Formula, Method, Remark, Electron barrier [eV], Hole barrier [eV]
TaS2/1L PdSe2 contact, r2SCAN+rVV10 with HSE06 band edges, "this method failed a lab check: a barrier's change between two contacts, against spectra", 1.78, 0.462
Mo2B(001) contact to Si(100), r2SCAN+rVV10 with HSE06 band edges, this method failed a lab check: a barrier's change between two metals on one substrate, 0.560, 0.555
Y3Ge4(001) contact to SrO(100), r2SCAN+rVV10 with HSE06 band edges, this method failed a lab check: a barrier's change between two metals on one substrate, 0.934, 3.84
Na/SiGe(110), r2SCAN with HSE06 band edges, -, 0.829, 0.206
HfSiS/1L MoTe2 contact, r2SCAN+rVV10 with HSE06 band edges, "this method failed a lab check: a barrier's change between two contacts, against spectra", 1.00, 0.375
"Ti(10-11) contact to MgS(100), fit 2", r2SCAN+rVV10 with HSE06 band edges, this method failed a lab check: a barrier's change between two metals on one substrate, -0.0181, 3.85
"Au(111) contact to CuAlS2(110), fit 2", r2SCAN+rVV10 with HSE06 band edges, this method failed a lab check: a barrier's change between two metals on one substrate, 2.03, 1.11
Zr(0001) contact to HfS2(0001), r2SCAN+rVV10 with HSE06 band edges, this method failed a lab check: a barrier's change between two metals on one substrate, 0.233, 1.61
TmMg(110) contact to AlN(11-20), r2SCAN+rVV10 with HSE06 band edges, this method failed a lab check: a barrier's change between two metals on one substrate; 4f levels left out, 2.32, 3.33
TiTe2(0001) contact to Mg3Sb2(0001), r2SCAN+rVV10 with HSE06 band edges, this method failed a lab check: a barrier's change between two metals on one substrate, 0.728, -0.211
"Nb2AlC(0001) contact to hexagonal GaN(11-20), fit 4", r2SCAN+rVV10 with HSE06 band edges, this method failed a lab check: a barrier's change between two metals on one substrate, 0.770, 2.43
monolayer SnS on Ti2CCl2, r2SCAN+rVV10 with HSE06 band edges, "this method failed a lab check: a barrier's change between two contacts, against spectra", 1.75, 0.383